- A15 Nb3Sb: PBEsol bulk modulus K 187 GPa
- AgCu2SbSe4 (space group I-42m, no. 121): r2SCAN bulk modulus K 59 GPa
- CsBi5Te8 (space group C2/m, no. 12): r2SCAN+rVV10 bulk modulus K 26 GPa
- Sc3Pt5 (space group P-62m, no. 189): r2SCAN bulk modulus K 156 GPa
- ZnBeSe2 (space group I-42d, no. 122): r2SCAN bulk modulus K 72 GPa
- Ta5Os (space group C2/m, no. 12): r2SCAN bulk modulus K 234 GPa
- NiSeO4·H2O (space group C2/c, no. 15): r2SCAN+U bulk modulus K 60 GPa
- FeSbO4 (space group I41md): r2SCAN+U bulk modulus K 206 GPa
- Ba3Pt4Bi4 (space group Immm, no. 71): r2SCAN bulk modulus K 65 GPa
- MnRuAs2 (space group Pmn21, no. 31): r2SCAN bulk modulus K 118 GPa
- MgAg6Al3 (space group P21/m): r2SCAN bulk modulus K 99 GPa
- Zr3Fe4Si4 (space group Immm): r2SCAN bulk modulus K 152 GPa
- Ni3In6Pb (space group Pmmn): r2SCAN bulk modulus K 75 GPa
- Li2BaBi2 (space group I4/mmm, no. 139): r2SCAN bulk modulus K 29 GPa
- PbGeS2 (space group Pmc21, no. 26): r2SCAN+rVV10 bulk modulus K 42 GPa
- Cu7Ag (space group P4/mmm, no. 123): r2SCAN bulk modulus K 152 GPa
- Cs2LiGaP2 (space group Ibam, no. 72): r2SCAN+rVV10 bulk modulus K 25 GPa
- Sn5Se7 (space group P21/m, no. 11): r2SCAN bulk modulus K 14 GPa
- Y2SbSe (space group R-3m, no. 166): r2SCAN bulk modulus K 71 GPa
- Zr5Co4Ni (space group C2/m): r2SCAN bulk modulus K 132 GPa
- CdAl4As4Se (space group R3m, no. 160): r2SCAN+rVV10 bulk modulus K 72 GPa
- AgZnGaTe3 (space group I-42d, no. 122): r2SCAN bulk modulus K 47 GPa
- Co11AuGa24 (space group I4/mmm, no. 139): r2SCAN bulk modulus K 127 GPa
- VMo3O6 (space group R3, no. 146): r2SCAN+U bulk modulus K 205 GPa
- Ca2InOsO6 (space group P21/c): r2SCAN bulk modulus K 166 GPa
- Y3IrO6 (space group R-3): r2SCAN bulk modulus K 104 GPa
- Si7C (space group P-43m, no. 215): r2SCAN+rVV10 bulk modulus K 114 GPa
- LiTi16Fe15 (space group Fm-3m, no. 225): r2SCAN bulk modulus K 196 GPa
- Pb4Sn11WTe16 (space group I4/mmm, no. 139): r2SCAN+rVV10 bulk modulus K 38 GPa
- NiAs-type BaO: r2SCAN bulk modulus K 75 GPa; vs experiment: BaO (Fm-3m): bulk modulus 74.06 GPa (298 K, isothermal)
- Ag3CdIn (space group P21/m): r2SCAN bulk modulus K 83 GPa
- Zn3PI2Br (space group Pm, no. 6): r2SCAN+rVV10 bulk modulus K 34 GPa